Calculated properties

Crystal	Space group	Case	Theory	Result
Fe2Mg2Ge2N	#12	(010) biaxial strain, ε = +1%	r2SCAN meta-GGA	a 10.51 Å; unit-cell parameter b 3.679 Å; lattice parameter c 6.543 Å; theoretical density 5.331 g/cm³; average nearest-neighbor distance 2.077 Å; minimum first-shell distance around N 1.723 Å
Sn6Te5Se	C2/m	-	LMBJ	computed band gap 0.15 eV